clean RuAl(110), surface Ru atom (bonded to H, 6 Al and 4 Ru, and to B of the adsorbate; 0.1 Å above the adsorbate-free surface's top heavy atom; one of 2 alike) beside intact adsorbed BH3, adsorption density 1.00 nm⁻² by r2SCAN on r2SCAN+rVV10 geometries (remark: partly dissociated, with a bond stretched by over 18%) => Ru Bader charge (ground state) -1.54 e, Q$_{Bader}$ of Ru (final state, incl. core-hole charge) -1.47 e
Ru(0001) with one hcp-bound O atom per four top-layer Ru atoms (2×2 periodicity), surface Ru atom (bonded to O and 9 Ru, and to C of the adsorbate; 1.1 Å below the adsorbate-free surface's top heavy atom) beside the adsorbed product of the step RuCp2 → C10H9Ru* + H* (RuCp2 dissociates at a C-H bond of a ring), adsorption density 0.99 nm⁻² by r2SCAN on r2SCAN+rVV10 geometries (remark: the product may have lower forms) => Ru Bader charge (ground state) 0.31 e, Q$_{Bader}$ of Ru (final state, incl. core-hole charge) -0.01 e